Calculated properties

hexagonal La2O2S (P-3m1), ε_biax = +1.5% in the (0001) plane, all other strains zero by MACE-MPA-0 (machine-learned potential) -> lowest ω_opt(Γ) (< 0 if imaginary) 82.72 cm-1
SiO2 (P6_222), biaxially strained by -0.75% in the (10-10) plane by PBE+D3(BJ) (remark: doubtful) -> directionally averaged hole effective mass (harmonic mean) 2.474 m₀
LaH2 (P4_2/mnm) by PBE+D4 -> formation energy from the elements -0.49 eV/atom [measured: LaH2 (Fm-3m): formation enthalpy -49.6 kcal/mol (from dissociation pressures)]
NaMoO2 (R-3m), biaxially strained by -1.2% in the (0001) plane by GGA-PBEsol -> volume per atom 10.1 Å^3/atom